According to HSE06 + transition-state theory with r²SCAN prefactors, H_i defect in amorphous In-Ga oxide, cation ratio In:Ga = 3:1 (sample #1, 180 atoms) (remark: a learned potential made the glass; the activation energy is too high, to judge by measurements) has a log10 of the defect's diffusivity in cm²/s (charge +1, at 100 °C) of -18.0, a log10 of the defect's diffusivity in cm²/s (charge +1, at 200 °C) of -14.5, a log10 of the defect's diffusivity in cm²/s (charge +1, at 300 °C) of -12.2 and a log10 of the defect's diffusivity in cm²/s (charge +1, at 400 °C) of -10.6. At the r²SCAN + transition-state theory level, O vacancy in amorphous In–Ga–Zn–O with a cation ratio In:Ga:Zn of 2:1:1 (sample #1, 171 atoms) (remark: a learned potential made the glass; not checked against measurements; corrected for the glass's own relaxation) shows a log10 of the defect's diffusivity in cm²/s (at 100 °C, Fermi level at the conduction band minimum, with trapping at charge 0) of -20.7, a log10 of the defect's diffusivity in cm²/s (at 200 °C, Fermi level at the conduction band minimum, with trapping at charge 0) of -16.6, a log10 of the defect's diffusivity in cm²/s (at 300 °C, Fermi level at the conduction band minimum, with trapping at charge 0) of -13.8 and a log10 of the defect's diffusivity in cm²/s (at 400 °C, Fermi level at the conduction band minimum, with trapping at charge 0) of -11.9. At the HSE06 (relaxed in HSE06) + transition-state theory with r²SCAN prefactors level, O vacancy in amorphous In–Ga–Zn–O with a cation ratio In:Ga:Zn of 1:4:1 (sample #1, 174 atoms) (remark: a learned potential made the glass; not checked against measurements; corrected for the glass's own relaxation; a lower path may be missing) shows a log10 of the defect's diffusivity in cm²/s (at 100 °C, Fermi level at the conduction band minimum, with trapping at charge 0) of -33.2, a log10 of the defect's diffusivity in cm²/s (at 200 °C, Fermi level at the conduction band minimum, with trapping at charge 0) of -26.8, a log10 of the defect's diffusivity in cm²/s (at 300 °C, Fermi level at the conduction band minimum, with trapping at charge 0) of -22.7 and a log10 of the defect's diffusivity in cm²/s (at 400 °C, Fermi level at the conduction band minimum, with trapping at charge 0) of -19.7. According to DD-PBE0 + transition-state theory with r²SCAN prefactors, interstitial H in amorphous In-Ga-Zn-O with an In:Ga:Zn atomic ratio of 2:2:1 (sample #7, 168 atoms) (remark: a learned potential made the glass; the activation energy is too high, to judge by measurements) has a log10 of the defect's diffusivity in cm²/s (charge +1, at 100 °C) of -17.7, a log10 of the defect's diffusivity in cm²/s (charge +1, at 200 °C) of -14.3, a log10 of the defect's diffusivity in cm²/s (charge +1, at 300 °C) of -12.0 and a log10 of the defect's diffusivity in cm²/s (charge +1, at 400 °C) of -10.4. At the DD-PBE0 + transition-state theory with r²SCAN prefactors level, an O vacancy in amorphous In-Zn oxide (In:Zn = 2:1) (168-atom sample no. 5) (remark: a learned potential made the glass; not checked against measurements; corrected for the glass's own relaxation) shows a log10 of the defect's diffusivity in cm²/s (charge +2, at 100 °C) of -14.7, a log10 of the defect's diffusivity in cm²/s (charge +2, at 200 °C) of -11.7, a log10 of the defect's diffusivity in cm²/s (charge +2, at 300 °C) of -9.7 and a log10 of the defect's diffusivity in cm²/s (charge +2, at 400 °C) of -8.3. According to HISS + transition-state theory with r²SCAN prefactors, oxygen vacancy in low-density amorphous InGaZnO₄ (4.75 g/cm³) (sample #5, 168 atoms) (remark: a learned potential made the glass; not checked against measurements; the highest saddle's energy is only estimated; corrected for the glass's own relaxation) has a log10 of the defect's diffusivity in cm²/s (charge +2, at 100 °C) of -22.5, a log10 of the defect's diffusivity in cm²/s (charge +2, at 200 °C) of -18.0, a log10 of the defect's diffusivity in cm²/s (charge +2, at 300 °C) of -15.1 and a log10 of the defect's diffusivity in cm²/s (charge +2, at 400 °C) of -13.1. According to HSE06 + transition-state theory with r²SCAN prefactors, H_i defect in amorphous Ga-Zn oxide, cation ratio Ga:Zn = 1:1 (mean of the samples) (remark: a learned potential made the glass; the activation energy is too high, to judge by measurements) has a log10 of the defect's diffusivity in cm²/s (charge +1, at 100 °C) of -17.3, a log10 of the defect's diffusivity in cm²/s (charge +1, at 200 °C) of -14.0, a log10 of the defect's diffusivity in cm²/s (charge +1, at 300 °C) of -11.8 and a log10 of the defect's diffusivity in cm²/s (charge +1, at 400 °C) of -10.2. According to HISS + transition-state theory with r²SCAN prefactors, interstitial H in amorphous In-Ga-Zn-O with an In:Ga:Zn atomic ratio of 3:1:1 (sample #2, 168 atoms) (remark: a learned potential made the glass; the activation energy is too high, to judge by measurements; the highest saddle's energy is only estimated) has a log10 of the defect's diffusivity in cm²/s (charge +1, at 100 °C) of -19.8, a log10 of the defect's diffusivity in cm²/s (charge +1, at 200 °C) of -15.8, a log10 of the defect's diffusivity in cm²/s (charge +1, at 300 °C) of -13.2 and a log10 of the defect's diffusivity in cm²/s (charge +1, at 400 °C) of -11.3. At the HISS + transition-state theory with r²SCAN prefactors level, O vacancy in amorphous In–Ga–Zn–O with a cation ratio In:Ga:Zn of 1:2:1 (sample #2, 171 atoms) (remark: a learned potential made the glass; not checked against measurements; corrected for the glass's own relaxation) shows a log10 of the defect's diffusivity in cm²/s (at 100 °C, Fermi level at the conduction band minimum, with trapping at charge 0) of -22.1, a log10 of the defect's diffusivity in cm²/s (at 200 °C, Fermi level at the conduction band minimum, with trapping at charge 0) of -17.8, a log10 of the defect's diffusivity in cm²/s (at 300 °C, Fermi level at the conduction band minimum, with trapping at charge 0) of -15.0 and a log10 of the defect's diffusivity in cm²/s (at 400 °C, Fermi level at the conduction band minimum, with trapping at charge 0) of -13.1. According to HSE06 + transition-state theory with r²SCAN prefactors, an O vacancy in amorphous In-Zn oxide (In:Zn = 5:1) (174-atom sample no. 4) (remark: a learned potential made the glass; not checked against measurements; corrected for the glass's own relaxation) has a log10 of the defect's diffusivity in cm²/s (charge +2, at 100 °C) of -18.1, a log10 of the defect's diffusivity in cm²/s (charge +2, at 200 °C) of -14.8, a log10 of the defect's diffusivity in cm²/s (charge +2, at 300 °C) of -12.6 and a log10 of the defect's diffusivity in cm²/s (charge +2, at 400 °C) of -11.1. At the HSE06 (relaxed in HSE06) + transition-state theory with r²SCAN prefactors level, interstitial H in amorphous Ga-Zn oxide (Ga:Zn = 1:5) (150-atom sample no. 5) (remark: a learned potential made the glass; the activation energy is too high, to judge by measurements) shows a log10 of the defect's diffusivity in cm²/s (at 100 °C, Fermi level at the conduction band minimum, with trapping at charge -1) of -18.2, a log10 of the defect's diffusivity in cm²/s (at 200 °C, Fermi level at the conduction band minimum, with trapping at charge -1) of -14.3, a log10 of the defect's diffusivity in cm²/s (at 300 °C, Fermi level at the conduction band minimum, with trapping at charge -1) of -11.8 and a log10 of the defect's diffusivity in cm²/s (at 400 °C, Fermi level at the conduction band minimum, with trapping at charge -1) of -10.1. At the HISS + transition-state theory with r²SCAN prefactors level, O vacancy in amorphous In–Ga–Zn–O with a cation ratio In:Ga:Zn of 1:3:2 (sample #5, 168 atoms) (remark: a learned potential made the glass; not checked against measurements) shows a log10 of the defect's diffusivity in cm²/s (at 100 °C, Fermi level at the conduction band minimum, with trapping at charge 0) of -32.2, a log10 of the defect's diffusivity in cm²/s (at 200 °C, Fermi level at the conduction band minimum, with trapping at charge 0) of -25.6, a log10 of the defect's diffusivity in cm²/s (at 300 °C, Fermi level at the conduction band minimum, with trapping at charge 0) of -21.3 and a log10 of the defect's diffusivity in cm²/s (at 400 °C, Fermi level at the conduction band minimum, with trapping at charge 0) of -18.2.